Computed values

AuSe6Br2 [P-1], Cl substituting for Br, 1 in 6 / r²SCAN (remark: doubtful: it includes the strain energy of another functional's geometry) / energy of substitution -0.10 eV
monoclinic In6N2P3Sb [Pm], Si_P defect (site 2 of 3), on 1 of 6 sublattice sites / PET-OMat-S (machine-learned potential) / energy of substitution 1.49 eV
hexagonal Co3Ag [P-6m2], Au_Ag defect, on 1 of 9 sublattice sites / PET-OMat-S (machine-learned potential) / energy of substitution -0.25 eV
FeSi-type RuSi [P213], Li substituting for Ru, 1 in 16 / r²SCAN / energy of substitution 0.60 eV
tetragonal Cs2CuAuCl6 [I4/mmm], Se_Cl defect (next to 1 Au), on 1 of 18 sublattice sites / GGA-PBEsol / energy of substitution 2.00 eV
Ta2Ru3Pd3 [Pmmm], In substituting for Pd (next to 2 Pd, 6 Ru and 4 Ta), 1 in 12 / GGA-PBEsol / energy of substitution 0.51 eV
tetragonal La2Ir4ZnGe3 [P-4m2], Hg_Zn defect, on 1 of 4 sublattice sites / N12 (remark: doubtful: it includes the strain energy of another functional's geometry) / energy of substitution 1.36 eV
tetragonal Ta3NbMo4 [P4/mmm], vanadium incorporated on the niobium sublattice, on 1 of 4 sublattice sites / PET-OMat-S (machine-learned potential) / energy of substitution 0.27 eV
Sc2IrPd3Si4 [C222], Ag substituting for Pd (4-fold site), 1 in 9 / GGA-PBEsol / energy of substitution 1.85 eV
rock-salt InAs [Fm-3m], Re substituting for In, 1 in 16 / PET-OMAD-S (machine-learned potential) / energy of substitution 1.11 eV
hexagonal WAl5 [P6_322], Cu_W defect, on 1 of 6 sublattice sites / SevenNet-l3i5 (machine-learned potential) / energy of substitution 1.20 eV
monoclinic K3NaAu2Sb2 [Pm], Hg_Au defect, on 1 of 8 sublattice sites / SevenNet-0+D3(BJ) (machine-learned potential) / energy of substitution 0.18 eV
CdB2GeO6 [R-3], Be substituting for B, 1 in 8 / revTPSS (remark: doubtful: it includes the strain energy of another functional's geometry) / energy of substitution 2.49 eV
rhombohedral Mg4Pd3 [R-3], Li_Pd defect, on 1 of 12 sublattice sites / vdW-DF3-opt1 (remark: doubtful: it includes the strain energy of another functional's geometry) / energy of substitution 1.16 eV
kesterite-type CZTS, Ag_Sn defect, on 1 of 4 sublattice sites / r2SCAN+D3(BJ)-ATM / energy of substitution 1.89 eV
rhombohedral NaNCO [R3m], P_N defect, on 1 of 8 sublattice sites / SevenNet-l3i5 (machine-learned potential) / energy of substitution 2.21 eV
monoclinic KH3O2 [P2_1/c], Ba_K defect, on 1 of 8 sublattice sites / GGA-PBEsol / energy of substitution 0.69 eV
monoclinic Rh5PtAl6 [C2/m], Ge_Al defect (next to 6 Al, 2 Pt and 6 Rh), on 1 of 18 sublattice sites / r²SCAN / energy of substitution 1.99 eV
Ga4Al2AsSb5 [P3m1], Sn substituting for Sb (site 3 of 5), 1 in 20 / PET-OMat-S+D3(BJ) (machine-learned potential) / energy of substitution 0.75 eV
HfZrSi2 [Amm2], Ge substituting for Si (next to 4 Hf, 2 Si and 3 Zr), 1 in 12 / optB88-vdW (remark: doubtful: it includes the strain energy of another functional's geometry) / energy of substitution 0.47 eV
zinc-blende cadmium sulfide [F-43m], C_S defect, on 1 of 16 sublattice sites / HSE (remark: doubtful: it includes the strain energy of another functional's geometry) / energy of substitution 7.15 eV
orthorhombic IrIn3 [Cmcm], Sn_In defect (3-fold site), on 1 of 18 sublattice sites / r2SCAN+SOC (remark: doubtful: it includes the strain energy of another functional's geometry) / energy of substitution 0.29 eV
kesterite copper zinc germanium sulfide [I-4], Re_Cu defect (site 1 of 2), on 1 of 10 sublattice sites / HSE / energy of substitution 4.70 eV
hexagonal TaMoSi [P-62m], As_Si defect (6-fold site), on 1 of 9 sublattice sites / r²SCAN / energy of substitution 0.69 eV